Calculated properties

formula, symmetry, system, functional, remark, result, expt.
Au2 Pt1, #12, [100] axis strained uniaxially by +2.4%, r²SCAN, -, "density of states within about 0.2 eV of the Fermi level 0.440 states/eV per atom; uniaxial stress, positive in tension 1.371 GPa", -
Ti2TaNbCu8, C2/m, "+2% biaxial strain in the (010) plane, other dimensions held", HSE06, -, "density of states within about 0.4 eV of the Fermi level 0.336 states/eV per atom; energy relative to the unstrained cell 11.79 meV/atom; mean in-plane stress, positive in tension 6.689 GPa", -
Au6 Hg2 Pt3 Zn1, #35, +2% biaxial (100) strain at constant perpendicular cell length, PBEsol, -, lowest optical phonon at the zone centre (negative if imaginary) 35.73 cm⁻¹, -
Al4 Pt1 Si1, #123, -, r2SCAN+rVV10, -, volume 17 Å³/atom, -
Ba2ZrSnO6, Fm-3m, -, PET-OMAD-S (machine-learned potential), -, bulk modulus 152 GPa, -
Zn2Pb2Bi3As, C2, -, PET-OMAD-S (machine-learned potential), -, volume 33 Å³/atom, -
Ca2 Rh3, #71, -, HSE12s, -, magnetic moment 0.4 μB/atom, -
CdI2-type palladium ditelluride, -, -, LDA, -, density of states within about 0.4 eV of the Fermi level 0.450 states/eV per atom, -
N3 Y2 Zr1, #12, -, MACE-MPA-0 (machine-learned potential), -, volume 14 Å³/atom, -
Cs2 Mg2 S4 Sr1, #12, -, HSE06, -, volume 30 Å³/atom, -
Al1 In3 N2 P1 Sb1, #8, -, optB88-vdW, -, density of states within about 0.4 eV of the Fermi level 0.118 states/eV per atom, -
Al4 As3 Ga2 N3, #25, -, PBEsol, -, lowest optical phonon at the zone centre (negative if imaginary) 54.52 cm⁻¹, -
F6 Y1 Zr1, #225, [110] axis strained uniaxially by +0.5%, HSE06, -, volume 20 Å³/atom, -
Au2 Nb1 V1, #123, under biaxial strain of +1.5% in the (110) plane, optB88-vdW, -, "density of states within about 0.2 eV of the Fermi level 1.196 states/eV per atom; mean Fermi velocity 3.281 10⁵ m/s; energy relative to the unstrained cell 5.238 meV/atom; mean in-plane stress, positive in tension 3.593 GPa", -
Cd1 O5 Zn4, #160, -, r²SCAN, -, density 5.988 g/cm³; mean distance to the nearest neighbour 1.980 Å; lattice constant a 3.274 Å; lattice constant c 40.68 Å; mean distance from the O site to its 4 nearest neighbours 2.018 Å, -
Mn1 Zn5, #65, -, HSE06, -, lowest optical phonon at the zone centre (negative if imaginary) 108.2 cm⁻¹, -
Ag1 Ta3, #223, -, rev-vdW-DF2, -, density of states within about 0.2 eV of the Fermi level 1.503 states/eV per atom, -
Pd1 Sb1 Ta6, #200, -, MACE-MPA-0 (machine-learned potential), -, longitudinal speed of sound in a polycrystal 4.648 km/s; transverse speed of sound in a polycrystal 2.223 km/s; elastic Debye temperature 285.6 K, -
wolframite-type indium vanadate, -, -, HSE06, -, calculated band gap 3.0 eV, -
InAlS3, R3m, "+2.25% biaxial strain in the (0001) plane, other dimensions held", rev-vdW-DF2, -, "energy relative to the unstrained cell 9.385 meV/atom; mean in-plane stress, positive in tension 3.023 GPa", -
Br2 Cl3 Cs2 I1 Sn2, #38, -, PBEsol, -, formation energy -1.4 eV/atom, -
As1 Ru1 Zn1, #189, -, r²SCAN, -, volume 15 Å³/atom, -
Ba1 Ca1 O4 Sr2, #123, -, AM05, -, calculated band gap 2.3 eV, -
HfB (hafnium monoboride), #63, -, HSE06, doubtful: it includes the strain energy of another functional's geometry, formation energy -0.8 eV/atom, HfB (phase not stated): formation enthalpy = -47 kcal/mol (298 K)